When the gas-phase abstraction reaction between V(N(CH₃)₂)4 and OH producing V(CH₃NCH₂)(N(CH₃)₂)3 plus H₂O is calculated with ωB97X-D3(BJ), the distance between the newly bonded O and H atoms in the second product is 0.96 Å, the O–H Mayer bond order in the second product (new bond) is 1.00 and the net charge on O in the second product from Hirshfeld population analysis is -0.33 e.
We ran ωB97X-D3(BJ) on the gas-phase oxidative addition IrH(CO)3 + CH3OH → IrH2(CH3O)(CO)3 and found that its r_O–H (broken bond, product geometry) is 2.57 Å, its MBO of the broken O–H bond in the product is 0.00, its new Ir–O bond length in the product is 2.03 Å, its Mayer bond index for the Ir-O bond formed in the product is 0.63, its new Ir–H bond length in the product is 1.61 Å and its Mayer bond index for the Ir-H bond formed in the product is 0.82.
When the transition state for the oxidative addition reaction IrCl₃ + CH₃OH → IrH(CH₃O)Cl₃ in the gas phase (on the triplet potential energy surface) is calculated with ωB97X-D3(BJ), the bond-breaking O···H distance is 1.48 Å, the Mayer bond order (MBO) of the O–H bond being broken is 0.26, the r_Ir–O (forming bond) is 1.98 Å, the MBO(Ir···O) for the bond being formed is 0.72, the r_Ir–H (forming bond) is 1.60 Å and the MBO(Ir···H) for the bond being formed is 0.69.
We ran ωB97X-D3(BJ) on the transition state for the oxidative addition reaction RhH(PF₃)₃ + H₂O → RhH₂(OH)(PF₃)₃ in the gas phase (singlet reaction channel) and found that its bond-breaking O···H distance is 1.52 Å, its Mayer bond order (MBO) of the O–H bond being broken is 0.26, its r_Rh–O (forming bond) is 2.13 Å, its MBO(Rh···O) for the bond being formed is 0.63, its r_Rh–H (forming bond) is 1.59 Å and its MBO(Rh···H) for the bond being formed is 0.66.